First-principles data

Q: What does transition-state theory on HSE06-D3(BJ)//r2SCAN+rVV10 give for the reaction SbH3(g) → SbH2* + H* (dissociative adsorption) at the two atoms of one dimer (bare Si and bare Si) on unpassivated, adsorbate-free Si(001) surface, 2×1 (in-plane supercell area 2.36 nm²) (remark: r2SCAN+rVV10 missed its lab check on barriers; a lower path may exist)?
A: The lg(k/s⁻¹), adsorbed state → TS, at 400 °C is 8.5, the lg(k/s⁻¹), adsorbed state → TS, at 600 °C is 9.4, the lg(k/s⁻¹), adsorbed state → TS, at 800 °C is 10.0 and the lg(k/s⁻¹), adsorbed state → TS, at 1000 °C is 10.4.

Q: What does transition-state theory on ωB97M-V//r2SCAN+rVV10 give for the reaction O-Zr(NEtMe)3* + NH3 → O-Zr(NH2)(NEtMe)2* + HNEtMe (co-reactant's ligand exchange; following O-H* + Zr(NEtMe)4 → O-Zr(NEtMe)3* + HNEtMe; the grafted Zr is bonded to one O and one OH of the surface) on SiO<sub>2</sub>(101) surface (α-cristobalite) bearing 4.9 OH/nm² as single silanols (in-plane supercell area 1.63 nm²) (remark: r2SCAN+rVV10 missed its lab check on barriers; a lower path may exist; the products lie above the transition state)?
A: The lg(k/s⁻¹), adsorbed state → TS, at 300 °C is 7.7 and the lg(k/s⁻¹), adsorbed state → TS, at 400 °C is 8.4.